When the (111) ZrReSi surface (P4/nmm) is calculated with r²SCAN, the WF is 4.42 eV.

We ran r2SCAN+rVV10 with HSE06 band edges on lanthanum chromite (100) deposited on neodymium gallate (001) (remark: 4f levels left out) and found that its VBO (LaCrO<sub>3</sub> relative to NdGaO<sub>3</sub>) is 0.921 eV and its CBO (LaCrO<sub>3</sub> relative to NdGaO<sub>3</sub>) is -0.347 eV.

When a film of lead chloride (001) on ditellurium pentoxide (100) is calculated with r2SCAN+rVV10, the ideal work of separation is 0.645 J/m2, the shortest interatomic distance across the interface is 2.27 angstrom and the interface dipole barrier is -2.08 eV.

When a film of Zr<sub>2</sub>Se(010) on CaZn<sub>2</sub>As<sub>2</sub>(0001) is calculated with r2SCAN+rVV10 (remark: this method failed a lab check: work of separation), the ideal work of separation is 1.69 J/m2.

We ran r2SCAN+rVV10 on P3121 Te(10-10) on Fm-3m KCl(100) and found that its ideal work of separation is 0.206 J/m2, its shortest interatomic distance across the interface is 3.39 angstrom and its interface dipole barrier is 0.466 eV.

We ran r2SCAN+rVV10 on a film of tantalum diboride (10-11) on cadmium chloride (0001) (remark: this method failed a lab check: work of separation) and found that its ideal work of separation is 0.294 J/m2.

When P-6m2 GaSe(0001) on R-3c NaNO3(0001) is calculated with r2SCAN+rVV10, the ideal work of separation is 0.142 J/m2, the shortest interatomic distance across the interface is 3.24 angstrom and the interface dipole barrier is 0.155 eV.

When tantalum(110) on lithium tantalate (10−10) is calculated with r2SCAN+rVV10 with HSE06 band edges, the Φ<sub>Bn</sub> is 0.753 eV.

When a film of silver pertechnetate (001) on cubic hafnium oxide (110) is calculated with r2SCAN+rVV10, the ideal work of separation is 0.806 J/m2, the shortest interatomic distance across the interface is 2.18 angstrom and the interface dipole barrier is 0.814 eV.

When cubic zinc sulfide (110) deposited on barium orthotitanate (10-1) is calculated with r2SCAN+rVV10 with HSE06 band edges, the VBO (ZnS relative to Ba<sub>2</sub>TiO<sub>4</sub>) is 0.839 eV and the CBO (ZnS relative to Ba<sub>2</sub>TiO<sub>4</sub>) is -1.52 eV.

When a film of tetragonal germanium dioxide (110) on magnesium silicon arsenide (101) is calculated with r2SCAN+rVV10, the ideal work of separation is 1.20 J/m2, the shortest interatomic distance across the interface is 2.01 angstrom and the interface dipole barrier is 1.02 eV.

We ran r2SCAN+rVV10 on a film of zinc oxide (0001)B on zirconium diselenide (0001), coincidence cell 2 and found that its ideal work of separation is 0.673 J/m2 and its shortest interatomic distance across the interface is 2.38 angstrom.